{"formula": "amorphous InGaZnO4 of low density (5.24 g/cm³)", "case": "Zn atom (bonded to 4 O; to 5 O without the defect; 2.45 Å from the defect) at an O vacancy (charge +2; the missing O was bonded to 1 In, 1 Ga and 2 Zn; nearest metals In at 2.3 Å, Zn at 2.4 Å, Zn at 2.5 Å, Ga at 2.8 Å and Zn at 3.4 Å)", "xc": "HSE06 on r2SCAN geometries", "remark": "such values missed their lab check; a learned potential made the glass", "C_Q (e²qQ/h) of ⁶⁷Zn [MHz]": -23.9}